First-principles data

Within LC-ωPBE-D3(BJ)/SMD//B3LYP-D4, the aqueous cleavage of the Si-Si bond of Si(NH2)3-SiH3 (a cluster model of silicon-rich nitride) by water (3 additional explicit water molecules, pure water, associative mechanism) (remark: this method missed its lab check; the change with temperature is unreliable) is found to have a log₁₀(k_TST/s⁻¹) per bond (pure H₂O, 80 °C) of 0.5 and a log₁₀(k_TST/s⁻¹) per bond (pure H₂O, 160 °C) of 1.8. Within transition-state theory on rev-vdW-DF2//r2SCAN+rVV10, the reaction N2H4(g) → NH2* + NH2* (dissociative adsorption; NH2 goes to the Al adatom and NH2 to the N rest atom) at an adatom and the nearest rest atom (bare Al and bare N) on AlN(000-1)-(2×2)-Al_ad, clean surface (1.00 nm² supercell) (remark: r2SCAN+rVV10 missed its lab check on barriers) is found to have a log rate (base 10, s⁻¹ per free site) with the gas at 1 Torr as the initial state, at 1600 °C of 4.4, a log10 of the rate coefficient in s⁻¹ for crossing the barrier out of the adsorbed state at 1100 °C of 8.7, a log10 of the rate coefficient in s⁻¹ for crossing the barrier out of the adsorbed state at 1350 °C of 9.3 and a log10 of the rate coefficient in s⁻¹ for crossing the barrier out of the adsorbed state at 1600 °C of 9.8. The removal of one surface atom as NbH(g) on NbN(100) slab, initially bare, with H surface coverage of 15.5 atoms per square nanometre (0.78 nm² supercell) was studied in r2SCAN+rVV10 (remark: not checked against measurements; a rebuilt layer, which a real surface needn't reach; an upper bound), where its removal energy at the easiest site found, with any ligands taken from the surface equals 8.49 eV. Ga substituting for Zr adjacent to Si substituting for Zr in monoclinic ZrO2 (charge 0, spin 1/2, about C1 symmetry, nucleus: O with 1 Si at 1.66 Å and 2 Zr at 2.22 to 2.80 Å, 2.13 Å from the atom with the most spin) was studied in HSE06 (remark: a lower, rearranged state exists), where its ¹⁷O A_iso equals -73.0 MHz, its A_dip(¹⁷O) (A∥ = A_iso + 2A_dip) equals -62.8 MHz, its ¹⁷O quadrupole coupling constant equals 5.83 MHz, its asymmetry of the EFG tensor equals 0.40, its Voronoi spin population of the atom equals 0.376 electrons and its local s-channel spin population (PAW-sphere projection) equals 0.011 electrons. Within LAK on r2SCAN geometries, a Zn atom (bonded to 4 O; 2.32 Å from the defect) at interstitial H (charge -1; as a hydroxyl; nearest metals Zn at 2.3 Å, In at 2.5 Å, Zn at 2.6 Å, In at 2.8 Å and In at 2.8 Å) in amorphous In-Ga-Zn oxide (In:Ga:Zn = 2:1:3) (remark: such values missed their lab check; a learned potential made the glass; it may ionize in a larger cell; metals trap two of the electrons, and in HSE06 such forms are almost never as stable as charge +1) is found to have a ⁶⁷Zn quadrupolar coupling constant C_Q of -20.3 MHz. polar orthorhombic (Pca21) ZrO2 with Er on 6.25% of the cation sites and compensating vacancies on 1.56% of the O sites (clamped to the polar phase's (001) plane at +2% biaxial strain, in its own lowest orientation, one quasi-random Zr30Er2O63 cell) was studied in PBEsol (remark: not checked against measurements), where its ΔE vs. polar Pca21 film equals -12.9 meV per formula unit. An O atom (bonded to 1 In, 1 Ga and 1 Zn; 3.85 Å from the defect) at interstitial H (charge -1; as H on metal; nearest metals In at 1.8 Å, In at 2.2 Å, Zn at 2.8 Å, In at 3.2 Å and Ga at 3.4 Å) in amorphous In-Ga-Zn oxide (In:Ga:Zn = 3:2:1) was studied in LAK on r2SCAN geometries (remark: such values missed their lab check; a learned potential made the glass; usually not the lowest form at this charge), where its ¹⁷O quadrupole coupling C_Q (eQV_zz/h) equals 3.41 MHz. Within r2SCAN, interstitial C near the SiO2 interfaces with the +c and −c polar faces of 4H-SiC (interface model 3) (a-SiO2/4H-SiC(000-1) C-face, interface 2, 5.0 Å into the a-SiO2, q = +2: 1 O + 1 Si neighbours, q = -2: 1 O + 2 Si neighbours) (remark: one site in one model; one charge is only metastable; includes a wider rearrangement of the stack; the defect moves or rebonds away from this site; the same calculation in HSE06 missed its lab check) is found to have a -1/-2 trap level above the valence band edge of 4H-SiC of 3.98 eV. Within LAK on r2SCAN geometries, an In atom (bonded to 6 O at 2.14 to 2.29 Å) in amorphous 2:1:2 indium-gallium-zinc oxide (quenched structure 7, no defects) (remark: such values missed their lab check, which had only other elements; a learned potential made the glass) is found to have a ¹¹⁵In quadrupolar coupling constant C_Q of 93 MHz. Within HSE06-D3(BJ)//r2SCAN+rVV10, the etch step (*Ge)GeCl3 + HF(g) → *GeH + GeCl3F(g) (HF breaking the last Ge-Ge back bond) on H-terminated Ge(111) (one H per surface Ge atom) (cell area 1.25 nm²) (remark: its k-points omit Γ, so the gap may be too wide) is found to have a calculated E_gap (thin slab, incl. surface states, before reaction) of 1.82 eV, a position of the slab's highest filled level prior to reaction, with the vacuum level set to zero of -5.52 eV, a vacuum-aligned LUMO level of the starting slab of -3.70 eV, a calculated E_g of the thin slab at the TS, surface states included of 1.54 eV, a calculated thin-slab E_gap incl. surface states after reaction and desorption of any volatile product of 1.82 eV and a slab HOMO energy vs. vacuum after reaction, with any gas-phase product removed of -4.87 eV. single Nb atom on free-standing monolayer 1H-MoSe2 with a V_MoSe6 vacancy complex (one Mo and its six Se neighbours missing) was studied in r2SCAN+rVV10 (remark: not checked against measurements; the empty opening is metastable; leaving the opening costs more), where its penetration barrier through the sheet from the landing site equals 0.79 eV. a single Ag adatom at a close-packed step of V(110) was studied in transition-state theory on RPBE with PBEsol's prefactor (remark: the same calculation in r2SCAN+rVV10 missed its lab check on barriers), where its step-down hop rate per path at 25 °C equals 1000 s⁻¹, its step-down hop rate per path at 100 °C equals 70000 s⁻¹, its step-down hop rate per path at 250 °C equals 9e+06 s⁻¹ and its step-down hop rate per path at 400 °C equals 1.3e+08 s⁻¹. Within HSE06, Pca2₁ HfO2 with 18.8% Pr on cation sites, compensated by vacancies on 4.69% of O sites (fully relaxed, single Hf26Pr6O61 SQS) (remark: not checked against measurements; the polar phase is strongly distorted) is found to have an ε_∞ (mean) of 4.30. A C atom (bonded to H, N and C, and to Ta of the surface; C-N 1.45 Å, C-C 1.50 Å, C-surface Ta 2.35 Å) of intact adsorbed pyridine on clean Ta(110) (surface concentration Γ = 0.81 nm⁻²) was studied in r2SCAN on r2SCAN+rVV10 geometries, where its ground-state partial charge on C from Bader analysis equals -0.04 e, its Bader atomic charge q(C) in the core-hole final state, hole charge counted equals -0.86 e and its adsorbate's uptake of Bader electrons in response to core ionisation (overstates the charge transfer) equals 0.77. the gas-phase abstraction Ru(dmbd)(CO)3 + F → Ru(CH3C(CH2)C(CH2)CH2)(CO)3 + HF (dmbd: 2,3-dimethylbutadiene) was studied in ωB97X-D3(BJ), where its reacting C-H bond length in reactant 1 equals 1.10 Å, its Mayer bond order (MBO) of the reactive C–H bond in the first reactant equals 0.96, its Hirshfeld partial charge on the Ru atom of the first reactant equals 0.29 e and its Hirshfeld charge q(C) at the first reactant's reaction site equals -0.11 e. Within r2SCAN, an O atom (bonded to 1 Ga and 2 Zn; 3.43 Å from the defect) at interstitial H (charge -1; as a hydroxyl; nearest metals Ga at 2.4 Å, Zn at 2.4 Å, Zn at 2.5 Å, Zn at 2.6 Å and Zn at 2.7 Å) in amorphous gallium-zinc oxide (1:2 Ga:Zn) (remark: such values missed their lab check; a learned potential made the glass; metals trap two of the electrons, and in HSE06 such forms are almost never as stable as charge +1; the sign means little, as η is near 1) is found to have a ¹⁷O quadrupole coupling C_Q (eQV_zz/h) of -4.46 MHz and an asymmetry η_Q of the quadrupole coupling tensor of 0.98.